Simulation summary

c-BN, Si<sub>B</sub>, q = -1 by r²SCAN (remark: such values missed their lab check, which had only other elements) => initial-state B 1s binding-energy shift from the perfect crystal (mean over 2 atoms 5.0 Å from the defect's centre) -0.90 eV